* amorphous InGaZnO4 with a low mass density of 5.53 g cm⁻³, O atom (neighbours Ga at 1.84 Å (which has 3 O), Ga at 1.84 Å (4 O), Zn at 2.04 Å (5 O); 2.45 Å from the defect) at an O vacancy with one H 2.3 Å away (charge 0; as H on metal; the missing O was bonded to 1 Ga and 2 Zn; the metals nearest to the vacant site are Ga at 1.6 Å, Zn at 2.0 Å, Zn at 2.7 Å, Ga at 3.0 Å and Ga at 3.7 Å): HSE06 on r2SCAN geometries (remark: not checked against measurements; a learned potential made the glass; the structure isn't a minimum in HSE06; it may ionize in a larger cell; this form is never the stable one in HSE06) isotropic component of the ¹⁷O hyperfine tensor -38.9 MHz, smallest-magnitude ¹⁷O A-tensor principal component -29.5 MHz, intermediate-magnitude principal value of the ¹⁷O hyperfine tensor -30.1 MHz, largest-magnitude principal value of the ¹⁷O hyperfine tensor -57.2 MHz